Compound, Symmetry, Case, Method, Substitution energy E_sub [eV]
Ge2SiC, P3m1, "Al_{Si} defect (next to 4 C), 1 in 8", PBEsol, -1.13